First-principles data

r2SCAN+rVV10 gives isopropoxodimethylaluminium adsorbed on a full inhibitor layer of bis(dimethylamino)dimethylsilane (bound by SiMe2(NMe2)2 → SiC4H12N* + C2H6N*; 1.3 per nm²) on bare tungsten(110) (1.48 nm² surface unit cell) a closest Al···C contact, Al of the molecule to C of an inhibitor of 2.66 Å, a vertical distance of the precursor's Al above the undisturbed layer's highest heavy atom of 2.2 Å and a net Bader charge on the adsorbed molecule of -0.02 e.